Calculated properties

## SrTiH<sub>4</sub> in R-3m, no. 166, at p = 8 GPa
r2SCAN results
remark: without LO-TO splitting
highest zone-center phonon frequency: 1654 cm⁻¹

## RaAs<sub>2</sub>O<sub>6</sub> in P-31m, no. 162
PET-MAD-S 1.6 (machine-learned potential) results
remark: without LO-TO splitting
highest zone-center phonon frequency: 710 cm⁻¹

## Hg<sub>4</sub>CdSe<sub>4</sub>Te in Imm2, no. 44
PET-OMat-S+D3(BJ) (machine-learned potential) results
remark: without LO-TO splitting
highest zone-center phonon frequency: 175 cm⁻¹

## HgZnS2 in P63mc, on the lattice of HgZnSe2
PET-OMat-S (machine-learned potential) results
remark: without LO-TO splitting
highest zone-center phonon frequency: 256 cm⁻¹

## IrNi<sub>11</sub> in P-62m, no. 189
SevenNet-l3i5 (machine-learned potential) results
remark: without LO-TO splitting
highest zone-center phonon frequency: 297 cm⁻¹

## Cs4CrSnBr12 in R-3m
MACE-MPA-0 (machine-learned potential) results
remark: without LO-TO splitting
highest zone-center phonon frequency: 206 cm⁻¹

## BeZn<sub>6</sub>S<sub>7</sub> in R3m, no. 160
PET-OMat-S (machine-learned potential) results
remark: without LO-TO splitting
highest zone-center phonon frequency: 583 cm⁻¹

## Li<sub>2</sub>TiBr<sub>6</sub> in P-31m, no. 162
rev-vdW-DF2 results
remark: without LO-TO splitting
highest zone-center phonon frequency: 318 cm⁻¹

## Rb3CoH6 in Fm-3m
SevenNet-l3i5 (machine-learned potential) results
remark: without LO-TO splitting
highest zone-center phonon frequency: 1437 cm⁻¹

## Sr2ZnPBi in Cmc21
PET-MAD-S 1.6+D3(BJ) (machine-learned potential) results
remark: without LO-TO splitting
highest zone-center phonon frequency: 261 cm⁻¹

## KHSe in P2<sub>1</sub>/m, no. 11
PBE0 results
remark: doubtful: it relaxed to a cell whose proportions differ from the given one's by over 8%; without LO-TO splitting
highest zone-center phonon frequency: 2380 cm⁻¹

## Hg<sub>3</sub>Ag in Pmm2, no. 25
SevenNet-l3i5 (machine-learned potential) results
remark: doubtful: it relaxed to a cell whose proportions differ from the given one's by over 8%; without LO-TO splitting
highest zone-center phonon frequency: 96 cm⁻¹